LAK on r2SCAN geometries predicts that an O atom (neighbours Ga at 1.83 Å (which has 4 O), Zn at 1.95 Å (4 O), Zn at 1.96 Å (4 O); 3.17 Å from the defect) at an O vacancy holding one H (charge -1; as H on metal; the missing O was bonded to 2 Ga and 1 Zn; nearest metals Ga at 1.8 Å, Ga at 1.8 Å, Zn at 2.4 Å, Zn at 3.0 Å and Zn at 3.3 Å) in amorphous gallium-zinc oxide (1:1 Ga:Zn) (remark: such values missed their lab check; a learned potential made the glass; metals trap two of the electrons; the sign means little, as η is near 1) has a ¹⁷O C_Q of -2.21 MHz and a η_Q of 0.92. HSE06 on r2SCAN geometries gives an O atom (bonded to 3 Ga at 1.84 to 2.32 Å) in a-InGaZnO (In:Ga:Zn = 2:3:1) (quenched, defect-free, sample ID 4) (remark: such values missed their lab check; a learned potential made the glass) a ¹⁷O C_Q of 5.07 MHz. LAK on r2SCAN geometries gives an O atom (bonded to 2 In and 1 Ga; 3.17 Å from the defect) at interstitial H (charge -1; as a hydroxyl; nearest metals Ga at 2.5 Å, Ga at 2.5 Å, In at 2.6 Å, In at 2.7 Å and In at 2.8 Å) in a-InGaZnO (In:Ga:Zn = 4:1:1) (remark: such values missed their lab check; a learned potential made the glass; the structure isn't a minimum in HSE06; metals trap two of the electrons, and in HSE06 such forms are almost never as stable as charge +1) a ¹⁷O C_Q of 4.80 MHz. HSE06 on r2SCAN geometries predicts that an O atom (neighbours Ga at 1.82 Å (which has 4 O), Ga at 1.94 Å (5 O), Ga at 1.98 Å (6 O); 2.28 Å from the defect) at an O vacancy (charge +2; the missing O was bonded to 3 Ga; nearest metals Ga at 2.1 Å, Ga at 2.1 Å, Ga at 2.2 Å, Ga at 3.1 Å and Ga at 3.1 Å) in non-crystalline Ga2O3 (remark: such values missed their lab check; a learned potential made the glass) has a ¹⁷O C_Q of 3.78 MHz and a η_Q of 0.60. r²SCAN predicts that an O atom (bonded to 1 In and 2 Ga at 1.85 to 2.25 Å) in amorphous In-Ga oxide (In:Ga = 1:5) (defect-free, quenched sample 4) (remark: such values missed their lab check; a learned potential made the glass) has a ¹⁷O C_Q of 3.62 MHz and a η_Q of 0.52. r²SCAN gives an O atom (of a hydroxyl; neighbours In at 2.15 Å (which has 5 O), In at 2.34 Å (6 O), In at 2.52 Å (5 O); H at 0.978 Å; 0.98 Å from the defect) at interstitial H (charge +1; as a hydroxyl; nearest metals In at 2.6 Å, In at 2.7 Å, In at 2.8 Å, In at 2.9 Å and Ga at 3.1 Å) in a-InGaZnO (In:Ga:Zn = 4:2:3) (remark: such values missed their lab check; a learned potential made the glass; the sign means little, as η is near 1) a ¹⁷O C_Q of -5.84 MHz and a η_Q of 0.90. HSE06 on r2SCAN geometries predicts that an O atom (bonded to 2 In and 1 Zn at 1.96 to 2.12 Å) in amorphous In-Ga-Zn oxide (In:Ga:Zn = 3:2:1) (defect-free, quenched sample 3) (remark: such values missed their lab check; a learned potential made the glass) has a ¹⁷O C_Q of 5.44 MHz. HSE06 on r2SCAN geometries predicts that an O atom (bonded to 2 Ga and 1 Zn; to 2 Ga without the defect; 3.46 Å from the defect) at an O vacancy holding one H (charge -1; as H on metal; the missing O was bonded to 2 Ga and 1 Zn; nearest metals Ga at 1.8 Å, Ga at 1.9 Å, Ga at 3.1 Å, Ga at 3.1 Å and Zn at 3.3 Å) in amorphous Ga-Zn oxide (Ga:Zn = 2:1) (remark: such values missed their lab check; a learned potential made the glass; metals trap two of the electrons) has a ¹⁷O C_Q of 5.94 MHz. HSE06 on r2SCAN geometries predicts that an O atom (bonded to 2 In and 1 Ga; 3.90 Å from the defect) at an O vacancy holding one H (charge +1; as H on metal; the missing O was bonded to 2 In and 1 Ga; nearest metals Ga at 2.0 Å, In at 2.1 Å, In at 2.2 Å, In at 3.4 Å and In at 3.6 Å) in amorphous indium-gallium oxide (2:1 In:Ga) (remark: such values missed their lab check; a learned potential made the glass; includes a lasting rearrangement of the glass) has a ¹⁷O C_Q of 3.87 MHz. LAK on r2SCAN geometries predicts that an O atom (bonded to 2 Ga and 2 Zn; 2.82 Å from the defect) at an O vacancy with one H 2.8 Å away (charge -1; as H on metal; the missing O was bonded to 1 Ga and 2 Zn; the metals nearest to the vacant site are Zn at 1.5 Å, Ga at 1.6 Å, Zn at 1.9 Å, Zn at 3.2 Å and Zn at 3.5 Å) in amorphous gallium-zinc oxide (1:5 Ga:Zn) (remark: such values missed their lab check; a learned potential made the glass; metals trap two of the electrons, and in HSE06 such forms are almost never as stable as charge +1) has a ¹⁷O C_Q of 3.66 MHz. r²SCAN gives an O atom (bonded to 1 In and 3 Zn at 1.96 to 2.37 Å) in amorphous indium-zinc oxide (1:3 In:Zn) (quenched, defect-free, sample ID 6) (remark: such values missed their lab check; a learned potential made the glass) a ¹⁷O C_Q of -1.89 MHz and a η_Q of 0.57. r²SCAN predicts that an O atom (bonded to 1 In and 2 Ga; 3.47 Å from the defect) at an O vacancy (charge +2; the missing O was bonded to 2 In and 1 Ga; nearest metals In at 2.1 Å, Ga at 2.2 Å, In at 2.5 Å, In at 2.9 Å and In at 3.1 Å) in amorphous indium-gallium oxide (1:2 In:Ga) (remark: such values missed their lab check; a learned potential made the glass; includes a lasting rearrangement of the glass) has a ¹⁷O C_Q of 6.35 MHz and a η_Q of 0.23. HSE06 on r2SCAN geometries gives an O atom (bonded to 3 In and 1 Zn; 3.58 Å from the defect) at interstitial H (charge -1; as H on metal; nearest metals Zn at 1.7 Å, In at 1.9 Å, In at 2.7 Å, In at 3.3 Å and Ga at 3.3 Å) in a-InGaZnO (In:Ga:Zn = 5:1:3) (remark: such values missed their lab check; a learned potential made the glass; usually not the lowest form at this charge) a ¹⁷O C_Q of 1.84 MHz. HSE06 on r2SCAN geometries gives an O atom (bonded to 2 In and 2 Zn at 2.02 to 2.30 Å) in a-InGaZnO (In:Ga:Zn = 5:1:6) (quenched, defect-free, sample ID 5) (remark: such values missed their lab check; a learned potential made the glass) a ¹⁷O C_Q of -2.83 MHz. LAK on r2SCAN geometries gives an O atom (bonded to 1 Ga and 2 Zn; 3.65 Å from the defect) at interstitial H (charge -1; as a hydroxyl; nearest metals Zn at 2.3 Å, Zn at 2.5 Å, Ga at 2.6 Å, Ga at 2.6 Å and Zn at 2.7 Å) in a-InGaZnO (In:Ga:Zn = 1:3:6) (remark: such values missed their lab check; a learned potential made the glass; it may ionize in a larger cell; metals trap two of the electrons, and in HSE06 such forms are almost never as stable as charge +1) a ¹⁷O C_Q of 4.44 MHz. LAK on r2SCAN geometries predicts that an O atom (bonded to 4 In; 2.57 Å from the defect) at an O vacancy (charge +2; the missing O was bonded to 3 In and 1 Ga; nearest metals In at 1.9 Å, In at 2.2 Å, Ga at 2.4 Å, In at 2.6 Å and In at 3.3 Å) in amorphous indium-gallium oxide (3:1 In:Ga) (remark: such values missed their lab check; a learned potential made the glass) has a ¹⁷O C_Q of 2.75 MHz.